According to r2SCAN, Zr2Pd (I4/mcm) has a free-carrier plasma energy without interband screening of 2.80 eV, a minimum unscreened plasma energy over polarizations of 2.65 eV, a lowest plasmon energy ħω_pl of 12.33 eV, a LSPR quality factor −ε′/ε″ (λ = 633 nm) of 0.36, an absorptance averaged over the solar spectrum in the opaque limit of 35 % and a visible transmittance T_vis at a film thickness of 10 nm of 24 %. According to r2SCAN, Au₅Pd₆Sb (Immm, #71) has a free-carrier plasma energy without interband screening of 5.05 eV, a minimum unscreened plasma energy over polarizations of 4.69 eV, a LSPR quality factor −ε′/ε″ (λ = 633 nm) of 0.51, an absorptance averaged over the solar spectrum in the opaque limit of 35 %, a visible transmittance T_vis at a film thickness of 10 nm of 29 % and a width of the hyperbolic frequency range of 0.00 eV. According to r2SCAN, Al₃ZnFe₂ (P4/mmm, #123) has a free-carrier plasma energy without interband screening of 3.53 eV, a minimum unscreened plasma energy over polarizations of 1.80 eV, a lowest plasmon energy ħω_pl of 18.50 eV, an absorptance averaged over the solar spectrum in the opaque limit of 44 %, a visible transmittance T_vis at a film thickness of 10 nm of 26 % and a width of the hyperbolic frequency range of 0.00 eV. According to r2SCAN, WCr3B2 (Fmm2) has a free-carrier plasma energy without interband screening of 3.55 eV, a minimum unscreened plasma energy over polarizations of 3.03 eV, an absorptance averaged over the solar spectrum in the opaque limit of 41 %, a visible transmittance T_vis at a film thickness of 10 nm of 15 %, a width of the hyperbolic frequency range of 0.00 eV and a ⟨ε2^inter⟩ (800–2500 nm) of 39. At the r2SCAN level, In₂RhHf₆ (P6̄2m, #189) shows a free-carrier plasma energy without interband screening of 3.49 eV, a minimum unscreened plasma energy over polarizations of 1.97 eV, a lowest plasmon energy ħω_pl of 14.89 eV, an absorptance averaged over the solar spectrum in the opaque limit of 46 %, a visible transmittance T_vis at a film thickness of 10 nm of 26 % and a width of the hyperbolic frequency range of 0.00 eV. According to r2SCAN, Mo₁₄WZr (Cmmm, #65) has a free-carrier plasma energy without interband screening of 7.38 eV, a minimum unscreened plasma energy over polarizations of 7.11 eV, a lowest plasmon energy ħω_pl of 11.12 eV, a LSPR quality factor −ε′/ε″ (λ = 633 nm) of 0.02, an absorptance averaged over the solar spectrum in the opaque limit of 33 % and a visible transmittance T_vis at a film thickness of 10 nm of 14 %. According to r2SCAN, ZnCuPt₂Hf₂ (Ibam, #72) has a free-carrier plasma energy without interband screening of 3.51 eV, a minimum unscreened plasma energy over polarizations of 3.26 eV, a lowest plasmon energy ħω_pl of 14.86 eV, a LSPR quality factor −ε′/ε″ (λ = 633 nm) of 0.01, an absorptance averaged over the solar spectrum in the opaque limit of 42 % and a visible transmittance T_vis at a film thickness of 10 nm of 21 %. According to r2SCAN, InNi₄Zr (F4̄3m, #216) has a free-carrier plasma energy without interband screening of 3.09 eV, a lowest plasmon energy ħω_pl of 14.29 eV, a LSPR quality factor −ε′/ε″ (λ = 633 nm) of 0.13, an absorptance averaged over the solar spectrum in the opaque limit of 39 %, a visible transmittance T_vis at a film thickness of 10 nm of 23 % and a ⟨ε2^inter⟩ (800–2500 nm) of 46. According to r2SCAN, Y2PdPt (P4/mmm) has a free-carrier plasma energy without interband screening of 6.45 eV, a minimum unscreened plasma energy over polarizations of 6.36 eV, a lowest plasmon energy ħω_pl of 11.51 eV, a LSPR quality factor −ε′/ε″ (λ = 633 nm) of 0.52, an absorptance averaged over the solar spectrum in the opaque limit of 39 % and a visible transmittance T_vis at a film thickness of 10 nm of 46 %. According to r2SCAN, AuIr₄La₈ (R3̄m, #166) has a free-carrier plasma energy without interband screening of 2.47 eV, a minimum unscreened plasma energy over polarizations of 2.12 eV, a lowest plasmon energy ħω_pl of 11.22 eV, a LSPR quality factor −ε′/ε″ (λ = 633 nm) of 0.30, an absorptance averaged over the solar spectrum in the opaque limit of 48 % and a visible transmittance T_vis at a film thickness of 10 nm of 45 %. At the r²SCAN+rVV10 level, Bi₂AuSr₄ (R3̄m, #166) shows a free-carrier plasma energy without interband screening of 2.49 eV, a lowest plasmon energy ħω_pl of 8.34 eV, an absorptance averaged over the solar spectrum in the opaque limit of 63 %, a visible transmittance T_vis at a film thickness of 10 nm of 41 %, a width of the hyperbolic frequency range of 0.00 eV and a ⟨ε2^inter⟩ (800–2500 nm) of 7.7. According to r2SCAN, ZnTa₄SiC₂ (P6̄m2, #187) has a free-carrier plasma energy without interband screening of 2.73 eV, a lowest plasmon energy ħω_pl of 21.39 eV, an absorptance averaged over the solar spectrum in the opaque limit of 44 %, a visible transmittance T_vis at a film thickness of 10 nm of 25 %, a width of the hyperbolic frequency range of 0.00 eV and a ⟨ε2^inter⟩ (800–2500 nm) of 45. According to r2SCAN, Pb2Sb2O7 (Fd-3m) has a free-carrier plasma energy without interband screening of 1.68 eV, a lowest plasmon energy ħω_pl of 13.67 eV, a threshold photon energy ħω_ib for interband absorption of 0.58 eV, an absorptance averaged over the solar spectrum in the opaque limit of 85 %, a visible transmittance T_vis at a film thickness of 10 nm of 87 % and a ⟨ε2^inter⟩ (800–2500 nm) of 1.0. According to r2SCAN, InRuLa (Pnma, #62) has a free-carrier plasma energy without interband screening of 2.92 eV, a minimum unscreened plasma energy over polarizations of 2.41 eV, a lowest plasmon energy ħω_pl of 12.87 eV, an absorptance averaged over the solar spectrum in the opaque limit of 41 %, a visible transmittance T_vis at a film thickness of 10 nm of 19 % and a width of the hyperbolic frequency range of 0.00 eV. At the r2SCAN level, SrZnGe (P63/mmc) shows a free-carrier plasma energy without interband screening of 2.21 eV, a minimum unscreened plasma energy over polarizations of 1.47 eV, a lowest plasmon energy ħω_pl of 11.97 eV, an absorptance averaged over the solar spectrum in the opaque limit of 57 %, a visible transmittance T_vis at a film thickness of 10 nm of 24 % and a width of the hyperbolic frequency range of 0.00 eV. At the r2SCAN level, Y2RhSi2 (P4/mbm) shows a free-carrier plasma energy without interband screening of 3.09 eV, a lowest plasmon energy ħω_pl of 16.15 eV, an absorptance averaged over the solar spectrum in the opaque limit of 53 %, a visible transmittance T_vis at a film thickness of 10 nm of 25 %, a width of the hyperbolic frequency range of 0.00 eV and a ⟨ε2^inter⟩ (800–2500 nm) of 19. At the r2SCAN level, CuPtYLa (Amm2, #38) shows a free-carrier plasma energy without interband screening of 4.15 eV, a minimum unscreened plasma energy over polarizations of 3.41 eV, a lowest plasmon energy ħω_pl of 11.79 eV, a LSPR quality factor −ε′/ε″ (λ = 633 nm) of 0.28, an absorptance averaged over the solar spectrum in the opaque limit of 42 % and a visible transmittance T_vis at a film thickness of 10 nm of 40 %. According to r2SCAN, Cu₄SrSi (Cmmm, #65) has a free-carrier plasma energy without interband screening of 5.86 eV, a minimum unscreened plasma energy over polarizations of 4.66 eV, a lowest plasmon energy ħω_pl of 12.66 eV, a LSPR quality factor −ε′/ε″ (λ = 633 nm) of 0.74, an absorptance averaged over the solar spectrum in the opaque limit of 32 % and a visible transmittance T_vis at a film thickness of 10 nm of 41 %. At the r2SCAN level, CuPd₆Te (C2/m, #12) shows a free-carrier plasma energy without interband screening of 3.78 eV, a minimum unscreened plasma energy over polarizations of 3.14 eV, a LSPR quality factor −ε′/ε″ (λ = 633 nm) of 0.47, an absorptance averaged over the solar spectrum in the opaque limit of 34 %, a visible transmittance T_vis at a film thickness of 10 nm of 24 % and a width of the hyperbolic frequency range of 0.00 eV. According to r2SCAN, Bi₂Pd₉Zr (P4/mmm, #123) has a free-carrier plasma energy without interband screening of 3.24 eV, a minimum unscreened plasma energy over polarizations of 2.55 eV, a LSPR quality factor −ε′/ε″ (λ = 633 nm) of 0.00, an absorptance averaged over the solar spectrum in the opaque limit of 40 %, a visible transmittance T_vis at a film thickness of 10 nm of 16 % and a width of the hyperbolic frequency range of 0.00 eV. According to r2SCAN, AlNb₄C₂S (P6̄m2, #187) has a free-carrier plasma energy without interband screening of 4.48 eV, a minimum unscreened plasma energy over polarizations of 1.74 eV, a lowest plasmon energy ħω_pl of 21.56 eV, a LSPR quality factor −ε′/ε″ (λ = 633 nm) of 0.26, an absorptance averaged over the solar spectrum in the opaque limit of 41 % and a visible transmittance T_vis at a film thickness of 10 nm of 31 %. According to r2SCAN, Pt₃PdLa₃ (Imm2, #44) has a free-carrier plasma energy without interband screening of 3.56 eV, a minimum unscreened plasma energy over polarizations of 3.33 eV, a lowest plasmon energy ħω_pl of 11.15 eV, an absorptance averaged over the solar spectrum in the opaque limit of 49 %, a visible transmittance T_vis at a film thickness of 10 nm of 26 % and a width of the hyperbolic frequency range of 0.00 eV. According to r2SCAN, Al₃MnCa₃Si₂ (P6̄2m, #189) has a free-carrier plasma energy without interband screening of 2.60 eV, a minimum unscreened plasma energy over polarizations of 2.37 eV, a lowest plasmon energy ħω_pl of 13.74 eV, an absorptance averaged over the solar spectrum in the opaque limit of 49 %, a visible transmittance T_vis at a film thickness of 10 nm of 21 % and a width of the hyperbolic frequency range of 0.00 eV. According to r2SCAN, MoV₂ (C2/m, #12) has a free-carrier plasma energy without interband screening of 6.71 eV, a minimum unscreened plasma energy over polarizations of 5.94 eV, a lowest plasmon energy ħω_pl of 11.08 eV, a LSPR quality factor −ε′/ε″ (λ = 633 nm) of 0.05, an absorptance averaged over the solar spectrum in the opaque limit of 34 % and a visible transmittance T_vis at a film thickness of 10 nm of 15 %. According to r2SCAN, Zn₇Fe (Fm3̄m, #225) has a free-carrier plasma energy without interband screening of 6.82 eV, a lowest plasmon energy ħω_pl of 13.03 eV, a LSPR quality factor −ε′/ε″ (λ = 633 nm) of 0.36, an absorptance averaged over the solar spectrum in the opaque limit of 30 %, a visible transmittance T_vis at a film thickness of 10 nm of 17 % and a ⟨ε2^inter⟩ (800–2500 nm) of 39. At the r2SCAN level, CaAg4In2Ga (R-3m) shows a free-carrier plasma energy without interband screening of 6.14 eV, a minimum unscreened plasma energy over polarizations of 5.51 eV, a lowest plasmon energy ħω_pl of 10.55 eV, a LSPR quality factor −ε′/ε″ (λ = 633 nm) of 0.78, an absorptance averaged over the solar spectrum in the opaque limit of 25 % and a visible transmittance T_vis at a film thickness of 10 nm of 20 %. According to r2SCAN, In₂ZnAg₄ (C2/m, #12) has a free-carrier plasma energy without interband screening of 6.79 eV, a minimum unscreened plasma energy over polarizations of 5.63 eV, a lowest plasmon energy ħω_pl of 10.22 eV, a LSPR quality factor −ε′/ε″ (λ = 633 nm) of 1.0, an absorptance averaged over the solar spectrum in the opaque limit of 21 % and a visible transmittance T_vis at a film thickness of 10 nm of 21 %. At the r2SCAN level, Sn₄CuNi₃La₂ (P4̄m2, #115) shows a free-carrier plasma energy without interband screening of 4.56 eV, a minimum unscreened plasma energy over polarizations of 4.09 eV, a lowest plasmon energy ħω_pl of 13.84 eV, an absorptance averaged over the solar spectrum in the opaque limit of 46 %, a visible transmittance T_vis at a film thickness of 10 nm of 34 % and a width of the hyperbolic frequency range of 0.00 eV. At the r2SCAN level, ScZr4P5 (I4/mmm) shows a free-carrier plasma energy without interband screening of 5.77 eV, a minimum unscreened plasma energy over polarizations of 5.37 eV, a lowest plasmon energy ħω_pl of 18.54 eV, an absorptance averaged over the solar spectrum in the opaque limit of 44 %, a visible transmittance T_vis at a film thickness of 10 nm of 43 % and a width of the hyperbolic frequency range of 0.00 eV. At the r2SCAN level, NiIr2 (Immm) shows a free-carrier plasma energy without interband screening of 6.33 eV, a minimum unscreened plasma energy over polarizations of 5.68 eV, a LSPR quality factor −ε′/ε″ (λ = 633 nm) of 0.61, an absorptance averaged over the solar spectrum in the opaque limit of 23 %, a visible transmittance T_vis at a film thickness of 10 nm of 10 % and a width of the hyperbolic frequency range of 0.00 eV. At the r2SCAN level, Pb₃Yb (Pm3̄m, #221) shows a free-carrier plasma energy without interband screening of 4.48 eV, a lowest plasmon energy ħω_pl of 12.58 eV, a LSPR quality factor −ε′/ε″ (λ = 633 nm) of 1.6, an absorptance averaged over the solar spectrum in the opaque limit of 20 %, a visible transmittance T_vis at a film thickness of 10 nm of 20 % and a ⟨ε2^inter⟩ (800–2500 nm) of 90. According to r²SCAN+rVV10, In3Te (Imm2) has a free-carrier plasma energy without interband screening of 5.30 eV, a minimum unscreened plasma energy over polarizations of 4.40 eV, a lowest plasmon energy ħω_pl of 12.24 eV, an absorptance averaged over the solar spectrum in the opaque limit of 35 %, a visible transmittance T_vis at a film thickness of 10 nm of 11 % and a width of the hyperbolic frequency range of 0.00 eV.